DFT results

We ran rev-vdW-DF2 on an ordered monolayer of the silanetriol C12H25F3O3Si (O-H* + R-Si(OH)3 → O-Si(OH)2R* + H2O, R = 12,12,12-trifluorododecyl) on β-Si3N4(0001) (6.0 OH/nm², 6.0 NH/nm²) (grafting density 2 molecules/nm², 1 per simulation cell) (remark: this kind of calculation missed its lab check; the silanes aren't cross-linked) and found that its SAM thickness (uncoated surface's top atom to molecules' top atom, H atoms excluded) is 8.4 Å. When the reaction HF* → F* + H* on Al/Ir-terminated IrAl(110) precovered with 11.7 F per nm² (1.02 nm² cell) is calculated with harmonic transition-state theory on RPBE//rev-vdW-DF2 (remark: the surface itself rearranges; the layer rearranges into a lower form than its reference; the layer has a lower arrangement that the search missed; counts from the reactant's rearranged layer; the top may be too high, as its layer is in a higher form than the reactant's; may include a further rebuilding of the surface), the log10(k_f/s⁻¹) at 200 °C is 6.9, the log10(k_f/s⁻¹) at 300 °C is 8.0 and the log10(k_f/s⁻¹) at 400 °C is 8.9. We ran r2SCAN meta-GGA on interstitial H at the (100) twin boundary in monoclinic HfO2 (q = +1, 1 solute atom per 1.10 nm²) (remark: not checked against measurements; no finite-size charge correction) and found that its E_seg,min (bulk interstitial reference in HfO2, negative = bound) is -0.03 eV. When the reaction SiH3(g) + H* → SiH4(g) (abstraction by a radical) at a surface C atom on H-passivated diamond(001) (2×1) (1.01 nm² surface cell) is calculated with rev-vdW-DF2//r2SCAN+rVV10 (remark: not checked against measurements), the adsorption energy of the reactant before it reacts (negative values mean binding) is -0.17 eV, the E_rxn (separated products vs. separated reactants) is 0.64 eV, the reaction energy excluding product desorption (separated reactants to adsorbed products) is 0.42 eV and the energy cost of desorbing the gaseous product from the surface is 0.22 eV.